## NbS2Sn(01-12) surface [#166]
r2SCAN+rVV10 results
surface formation energy: 0.52 J/m2

## SrLaScGeO6 [R3], (10-14) surface
r2SCAN results
surface formation energy: 1.28 J/m2

## PdPt2Ti(221) surface [#123]
r2SCAN results
surface formation energy: 2.13 J/m2

## Ge23N32Ti(01-12) surface [#166]
r2SCAN results
surface formation energy: 2.31 J/m2